Computed values

According to r2SCAN, a complex of a tin vacancy and a substitutional fluorine impurity at the oxygen site (V_Sn–F_O) in cassiterite (stannic oxide) (charge state -3) (remark: such values missed their lab check, which had only other elements) has an initial-state shift in Sn 3d core-electron binding energy (ΔCEBE) from its perfect-crystal value, for a single atom 2.4 Å from the defect center of -1.03 eV, an initial-state shift in Sn 3d core-electron binding energy (ΔCEBE) from its perfect-crystal value, for a single atom 2.8 Å from the defect center of -0.58 eV, an initial-state shift in Sn 3d core-electron binding energy (ΔCEBE) from its perfect-crystal value, for a single atom 3.5 Å from the defect center of -1.17 eV, an initial-state shift in Sn 3d core-electron binding energy (ΔCEBE) from its perfect-crystal value, for a single atom 4.0 Å from the defect center of -1.69 eV and an initial-state shift in Sn 3d core-electron binding energy (ΔCEBE) from its perfect-crystal value, for a single atom 4.7 Å from the defect center of -1.20 eV.